Formula & System & Method & Remark & Result \\
\hline
amorphous Ga-Zn oxide (Ga:Zn = 5:1) & O atom (neighbours Ga at 1.81 Å (which has 4 O), Ga at 1.91 Å (3 O), Zn at 1.94 Å (4 O); 3.16 Å from the defect) at an O vacancy (charge 0; the missing O was bonded to 3 Ga; nearest metals Ga at 1.6 Å, Ga at 1.6 Å, Ga at 2.9 Å, Zn at 3.7 Å and Ga at 3.7 Å) & HSE06 on r²SCAN geometries & such values missed their lab check; a learned potential made the glass & quadrupole coupling C_Q of ¹⁷O 5.24 MHz; field-gradient asymmetry η 0.25 \\
Ga-Zn-O in the amorphous phase (Ga:Zn at. ratio 2:1) & O atom (bonded to 2 Ga and 1 Zn at 1.82 to 1.94 Å) (the higher in coupling of 2 such), defect-free, quenched sample 3 & r²SCAN with semicore states & such values missed their lab check; a learned potential made the glass & quadrupole coupling C_Q of ¹⁷O 5.81 MHz \\
amorphous In-Ga-Zn-O (In:Ga:Zn = 3:2:1) & O atom (bonded to 1 In, 1 Ga and 1 Zn; 2.78 Å from the defect) at an O vacancy (charge +2; the missing O was bonded to 1 Ga and 3 Zn; nearest metals Zn at 2.4 Å, Zn at 2.5 Å, Zn at 2.6 Å, Ga at 2.7 Å and In at 3.1 Å) & HSE06 on r²SCAN geometries & such values missed their lab check; a learned potential made the glass & quadrupole coupling C_Q of ¹⁷O 3.32 MHz \\
In-Ga-O in the amorphous phase (In:Ga at. ratio 1:1) & O atom (bonded to 2 In and 1 Ga; to 2 In and 2 Ga without the defect; 2.91 Å from the defect) at an O vacancy holding two H (charge +2; as one H on metal and a hydroxyl; the missing O was bonded to 2 In and 2 Ga; nearest metals Ga at 2.0 Å, In at 2.3 Å, Ga at 2.3 Å, In at 3.0 Å and In at 3.3 Å) & r2SCAN & such values missed their lab check; a learned potential made the glass & quadrupole coupling C_Q of ¹⁷O 2.80 MHz; field-gradient asymmetry η 0.47 \\
amorphous In-Ga-Zn-O (In:Ga:Zn = 1:4:1) & O atom (bonded to 1 In, 2 Ga and 1 Zn; 2.52 Å from the defect) at interstitial H (charge -1; as H on metal; nearest metals Zn at 1.8 Å, In at 1.9 Å, Ga at 2.9 Å, Zn at 2.9 Å and In at 3.1 Å) & r2SCAN & such values missed their lab check; a learned potential made the glass; usually not the lowest form at this charge & quadrupole coupling C_Q of ¹⁷O 2.25 MHz; field-gradient asymmetry η 0.53 \\
low-density amorphous InGaZnO$_4$ (4.75 g/cm³) & O atom (bonded to 1 Ga and 2 Zn; 2.67 Å from the defect) at an O vacancy holding two H (charge 0; as two H on metals; the missing O was bonded to 1 In and 3 Zn; nearest metals Zn at 1.8 Å, In at 1.9 Å, Zn at 2.0 Å, Zn at 3.2 Å and Zn at 3.2 Å) & LAK on r²SCAN geometries & such values missed their lab check; a learned potential made the glass; includes a lasting rearrangement of the glass & quadrupole coupling C_Q of ¹⁷O 4.92 MHz \\
amorphous In-Zn oxide (In:Zn = 2:1) & O atom (bonded to 2 In and 2 Zn; 3.66 Å from the defect) at interstitial H (charge -1; as H on metal; nearest metals Zn at 1.7 Å, In at 2.1 Å, In at 2.2 Å, In at 3.0 Å and In at 3.0 Å) & HSE06 on r²SCAN geometries & such values missed their lab check; a learned potential made the glass; usually not the lowest form at this charge & quadrupole coupling C_Q of ¹⁷O -2.54 MHz \\
amorphous In-Ga-Zn-O (In:Ga:Zn = 2:3:1) & O atom (bonded to 2 In and 1 Ga; to 3 In and 1 Ga without the defect; 2.51 Å from the defect) at interstitial H (charge -1; as a hydroxyl; nearest metals Ga at 2.4 Å, Ga at 2.5 Å, In at 2.6 Å, Ga at 2.7 Å and In at 2.9 Å) & HSE06 on r²SCAN geometries & such values missed their lab check; a learned potential made the glass; it may ionize in a larger cell; metals trap two of the electrons, and in HSE06 such forms are almost never as stable as charge +1 & quadrupole coupling C_Q of ¹⁷O 5.42 MHz \\
In-Zn-O in the amorphous phase (In:Zn at. ratio 5:1) & O atom (bonded to 4 In; 2.78 Å from the defect) at an O vacancy (charge 0; the missing O was bonded to 3 In and 1 Zn; nearest metals In at 2.0 Å, In at 2.2 Å, In at 2.5 Å, Zn at 3.3 Å and In at 3.5 Å) & r2SCAN & such values missed their lab check; a learned potential made the glass; it may ionize in a larger cell & quadrupole coupling C_Q of ¹⁷O -2.88 MHz; field-gradient asymmetry η 0.50 \\
amorphous In-Ga oxide (In:Ga = 1:2) & O atom (bonded to 1 In and 2 Ga; 3.69 Å from the defect) at interstitial H (charge +1; as a hydroxyl; nearest metals Ga at 2.6 Å, Ga at 2.6 Å, Ga at 2.7 Å, Ga at 3.1 Å and In at 3.3 Å) & HSE06 on r²SCAN geometries & such values missed their lab check; a learned potential made the glass; includes a lasting rearrangement of the glass & quadrupole coupling C_Q of ¹⁷O 5.08 MHz \\